Computed values

Pt_Ga in gallium nitride GaN (charge 0, spin 3/2, about C3v symmetry, nucleus: Ga with 4 N at 1.94 to 1.96 Å, 5.21 Å from the atom with the most spin) was studied in r2SCAN on HSE06 geometries, where its C_Q(⁶⁹Ga) equals 3.31 MHz and its ∫(ρ↑ − ρ↓) dV over the atom's Voronoi cell equals 0.002 electrons.